Computed values

The (010) surface plane of KNa2P (Pmmn) (12.8 Å film) was studied in PBEsol+D3(BJ)-ATM, where its surface energy per unit area equals 0.56 J/m2. The (100) surface plane of NbPt6Ni2 (C2/m) (5.5 Å film) was studied in HSE12s (remark: doubtful: it includes the strain energy of another functional's geometry), where its surface energy per unit area equals 1.75 J/m2.